amorphous SiO2 with 4.1 F per nm², reacted Mo(NMe2)4 (inserted into a surface Si-O bond), coverage 0.69 per nm² by r2SCAN on r2SCAN+rVV10 geometries (remark: one small patch, and a learned potential made the glass; the surface is metastable, as it has a lower form; other products may be lower) => vacuum-level shift upon adsorption (vs. the adsorbate-free surface) -0.68 eV
F/a-HfO2 at 6.7 F atoms nm⁻², intact adsorbed EtSH, surface coverage 0.84 nm⁻² by r2SCAN on r2SCAN+rVV10 geometries (remark: one small patch, and a learned potential made the glass; the surface is metastable, as it has a lower form) => vacuum-level shift upon adsorption (vs. the adsorbate-free surface) -0.67 eV
AlN(0001) with 0.75 ML OH and 0.25 ML H2O together capping every top Al atom, reacted HF (split into F (with no bond to the surface) and H (on O)), surface coverage 1.00 nm⁻² by r2SCAN on r2SCAN+rVV10 geometries (remark: the slab has an unscreened polarization field; the surface is metastable, as it has a lower form; other products may be lower) => vacuum-level shift upon adsorption (vs. the adsorbate-free surface) 0.51 eV
hydroxylated anatase TiO2(001), with 4.7 terminal OH per nm², adsorbed product of the step O-H* + AlMe3 → O-AlMe2* + CH4, coverage 0.78 per nm² by r2SCAN on r2SCAN+rVV10 geometries (remark: the real surface's full reconstruction is left out; the product may have lower forms) => vacuum-level shift upon adsorption (vs. the adsorbate-free surface) 0.23 eV
hydroxylated α-Al2O3(0001) surface with 15.3 bridging OH groups per nm², intact adsorbed Si(OEt)4, surface coverage 0.73 nm⁻² by r2SCAN on r2SCAN+rVV10 geometries => vacuum-level shift upon adsorption (vs. the adsorbate-free surface) -0.26 eV